Crystal; Symmetry; Case; Method; Remark; Result
Al0.746Pt0.254; Fm-3m; random-alloy phase; r²SCAN; -; "average Al–Al nearest-neighbor distance 2.82 angstrom; mean separation between nearest-neighbor aluminum and platinum atoms 2.71 angstrom; average Pt–Pt nearest-neighbor distance 2.97 angstrom"
FO3ScTe; Pnna; oxygen on the fluorine site; HSE06; further charges may be stable; "acceptor level (0/-) above Ev 0.73 eV; acceptor level (0/-) below Ec 3.87 eV"
TaIrTe4; Cm; -; HSE06; -; theoretical monolayer bandgap Eg 0.41 eV
vysotskite (PdS); P42/m; As on S's site, in the growth that favours it most; r2SCAN with HSE06 band edges; -; "formation energy (charge +1, Fermi level at VBM) 0.25 eV; formation energy (charge 0, Fermi level at VBM) 0.99 eV; formation energy (charge -1, Fermi level at VBM) 1.84 eV"
Sr6Sc2Al4O15; C2; interstitial H, in the growth that favours it most; r2SCAN with HSE06 band edges; -; "formation energy (charge +1, Fermi level at VBM) -2.08 eV; formation energy (charge -1, Fermi level at VBM) 5.00 eV"
sapphire (Al2O3); -; copper–lanthanum complex (Cu_i–La_Al); r²SCAN; La_Al–Cu_i(+2) is lower with its parts further apart; "triple donor level (3+/2+) above Ev 0.60 eV; double donor level (2+/+) above Ev 1.96 eV"
rock-salt MgO; -; vacancy–titanium complex (V_Mg–Ti_Mg); r²SCAN; -; lowest energy found at a separation of 4.21 Å relative to the nearest-neighbor pair (charge state 0) 0.21 eV
YTi0.5Cr0.5O3; Pnma; random-alloy phase; r2SCAN+U; -; cell volume per atom 11.3 Å³/atom
La4O12Ti3; R-3; (10-11) face, terminated by O over Ti; r²SCAN; -; "energy of filled surface states above the top of the valence band 0.24 eV; average surface stress (fxx + fyy)/2 (positive in tension) 0.2 N/m"
double perovskite IrLuO6Sr2; -; (010) face, terminated by O over O; r²SCAN; -; magnetization integrated within the sphere around each topmost Ir atom 0.89 Bohr magnetons
Al3Cu2La3; Cmcm; (010) face, terminated by La over 2 La; r²SCAN; -; surface energy per unit area 0.76 J m⁻²
LaO12Sb5; R-3m; oxygen vacancy, Wyckoff site 18h, x = 0.13, y = 0.87, z = 0.72; r2SCAN with HSE06 band edges; further charges may be stable; "ZPL position for electron capture by a center of charge +2 2.51 eV; reorganization energy for electron capture by the q = +2 defect 1.20 eV; average phonon energy ⟨ħω⟩ for electron trapping at a defect of charge +2 46 meV; HR factor S, lower limit (e⁻ capture, charge state +2) 26.1; configuration-coordinate crossing-point barrier for electron capture by the +2 charge state 0.36 eV; emission peak energy for radiative electron capture in charge state +2 1.31 eV"
AgKO; I4/mmm; barium incorporated on the potassium sublattice; r2SCAN with HSE06 band edges; further charges may be stable; "number of unpaired electrons in the +1 charge state 0.00; number of unpaired electrons in the 0 charge state 1"
ordered ZrTe0.5S1.5; C2/m; -; r2SCAN+rVV10; -; "exfoliation energy per unit area 16.1 meV Å⁻²; layer exfoliation energy (ΔE_exf) 65 meV/atom; ionisation energy of the monolayer 5.34 eV"
zinc-blende InP; -; gallium incorporated on the phosphorus sublattice; HSE06; -; "spin magnetic moment in the +4 charge state 0 Bohr magnetons; spin magnetic moment in the -1 charge state 1 Bohr magnetons; spin magnetic moment in the -2 charge state 0 Bohr magnetons"
γ2-Al8Mn5; R3m; neutral manganese vacancy, 3a position, fractional coordinates 0, 0, 0, manganese-rich environment; r²SCAN; ends as Al on Mn's site beside a vacancy of Al; "unrelaxed formation energy E_f 2.09 eV; change in total magnetic moment 2.6 Bohr magnetons"
MgGeTeO6; P-31c; Ge on Te's site; HSE06; -; "double acceptor level (-/2-) above Ev 2.20 eV; double acceptor level (-/2-) below Ec 2.52 eV"
Mg2N2Sr; P-3m1; strontium self-interstitial; HSE06; further charges may be stable; "double donor level (2+/+) above Ev 2.86 eV; double donor level (2+/+) below Ec 0.05 eV; donor level (+/0) above Ev 2.90 eV; donor level (+/0) below Ec 0.01 eV"
O25P6Si5; R-3; niobium incorporated on the silicon sublattice, 6c site (0, 0, 0.18); DD-RSH-CAM; -; "donor level (+/0) above Ev 5.30 eV; donor level (+/0) below Ec 5.62 eV; acceptor level (0/-) above Ev 7.39 eV; acceptor level (0/-) below Ec 3.52 eV; transition level (-/3-) above Ev 8.67 eV; transition level (-/3-) below Ec 2.24 eV"
gamma-FeNaO2; -; neutral sodium vacancy, at the Na-rich extreme; r2SCAN+U; -; E_form 4.18 eV
F11H2KTi2; P-1; (100) face, terminated by 2 F over F, from the bulk band edges; HSE06; -; IP 11.50 eV
zinc-blende Si0.5Ge0.5; -; gallium–boron complex (Ga_Si–B_Ge), ordered alloy structure; r²SCAN; -; binding energy Eb for B_Ge^- + Ga_Si^- -> (B_Ge–Ga_Si)^2- (energy cost of separating the pair) -0.36 eV
CoFeMnAl; Fm-3m; random-alloy phase; r²SCAN; The cell didn't keep the structure that is given, since it was strained by 4%, so its values are those of a distorted form; cell volume per atom 12.3 Å³/atom
CoMoO6Te; P2_12_12; (013) face, terminated by half a layer of O over half a layer of Te, O (out of CoO2), half a layer of O, Mo, O, O, half a layer of O, CoO (out of CoO2), half a layer of Te, CoO2, half a layer of O and Mo; r2SCAN+U+rVV10; -; "lowest empty surface level below the bottom of the conduction band 0.28 eV; average surface stress (fxx + fyy)/2 (positive in tension) 0.4 N/m"